Cs₂ZrAg₂Po₄ in C222, no. 21 by r2SCAN+rVV10 → E(VB) − E(VB−1) 0.54 eV
K₄Pa₃NbO₁₂ in Im-3m, no. 229 by r²SCAN → electron effective mass mn* (density of states) 11 m₀, effective density of states in the conduction band at 300 K 8.9e+20 cm^-3, energy offset of the second conduction band from the first 0.00 eV, valence-band hole effective mass 2.8 m₀, hole density-of-states effective mass 9.2 m₀, Nv at 300 K 7.1e+20 cm^-3
Sr₆BiSb₂As in P2₁/c, no. 14 by r2SCAN+rVV10 shifted to the HSE06 gap → computed blueshift of the absorption onset from the bandgap 0.19 eV, energy at which direct absorption first reaches 10 per micrometre 1.92 eV, linear absorption coefficient (direct transitions, 589 nm) 16 per μm, maximum theoretical PV efficiency for a 0.5-micrometer-thick absorber (direct absorption only) 27.7 %
CaLaPdGa in F-43m, no. 216 by r²SCAN → imaginary part of the dielectric constant due to interband transitions at 3 eV 7.1, imaginary part of the dielectric constant due to interband transitions at 5 eV 8.7
SrIn₄Sn₄ in P4₂/nmc, no. 137 by r²SCAN → number of 5p electrons per tin atom in filled states 2.4, occupied Sn 5p band center relative to the Fermi level -2.57 eV
L12 TiPt₃ by r²SCAN → CIELAB lightness L* 83, redness (a*) 2, CIELAB b* (+ yellow, − blue) -5, CIE 1976 a,b chroma 5
calcium amidoborane in C2, no. 5 by r2SCAN+rVV10 → CBM effective mass 0.71 m₀
HfZrAgAu in P4mm, no. 99 by r²SCAN → Hf-5d N(EF) per eV per Hf atom 0.57, Zr-4d N(EF) per eV per Zr atom 0.68, Ag-4d N(EF) per eV per Ag atom 0.028, Au-5d N(EF) per eV per Au atom 0.045